DFT results

TaIr3(100)/PaAs(100) junction by r2SCAN+rVV10 -> interface separation energy 4.45 J m⁻², shortest interfacial contact distance 2.48 Å, contact potential difference 1.67 eV
Pb(111)/monolayer MoS2 junction by r2SCAN+rVV10 with HSE06 band edges (remark: this method failed a lab check: a barrier's change between two contacts, against spectra) -> electron Schottky barrier 0.297 eV, hole Schottky barrier 1.78 eV
P-4m2 InGaSb2(001) [zincblende (100)] on Fm-3m MgSe(100) by r2SCAN+rVV10 -> interface separation energy 0.332 J m⁻², shortest interfacial contact distance 2.74 Å, dipole potential step across the interface 0.686 eV
CaSO4(001)/hexagonal GaN(10-10) interface by r2SCAN+rVV10 with HSE06 band edges -> barrier height for holes going from CaSO4 to GaN -2.31 eV, barrier height for electrons going from GaN to CaSO4 2.70 eV
CaO2H2(0001)/V2O5(001) junction by r2SCAN+rVV10 -> interface separation energy 0.259 J m⁻², shortest interfacial contact distance 2.36 Å, dipole potential step across the interface -2.24 eV
Al(100) contact to CuInO2(01-12) by r2SCAN+rVV10 with HSE06 band edges (remark: this method failed a lab check: a barrier's change between two metals on one substrate) -> electron Schottky barrier 0.0791 eV, hole Schottky barrier 1.61 eV
NaI(100)/AgGaTe2(110) interface, fit 2 by r2SCAN+rVV10 with HSE06 band edges -> barrier height for holes going from NaI to AgGaTe2 -1.34 eV, barrier height for electrons going from AgGaTe2 to NaI 2.07 eV
Gd3Si5 on Ge(111) by r2SCAN -> interfacial energy -0.419 J m⁻²
Ti(0001)/Ca2AsI(0001) junction by r2SCAN+rVV10 (remark: this method failed a lab check: work of separation) -> interface separation energy 0.934 J m⁻²
Mo(110) on N-terminated tungsten carbide-type TaN(0001) by r2SCAN+rVV10 -> work of interfacial separation per unit area 5.81 J m⁻², adhesion energy Wad (capped at twice the metal's surface energy) 5.81 J m⁻², Young's contact angle 43.6 °, interfacial distance 1.49 Å
InAs0.9375P0.0625/InAs0.375P0.625 interface (substrate: InAs0.5P0.5(001)) by HSE06 + SOC -> barrier height for electrons going from InAs0.9375P0.0625 to InAs0.375P0.625 0.260 eV, barrier height for holes going from InAs0.9375P0.0625 to InAs0.375P0.625 0.269 eV, computed band gap of InAs0.9375P0.0625 0.375 eV, computed band gap of InAs0.375P0.625 0.903 eV
BaF2(111)/As2S3(010) junction by r2SCAN+rVV10 -> interface separation energy 0.265 J m⁻², shortest interfacial contact distance 2.79 Å, dipole potential step across the interface -0.108 eV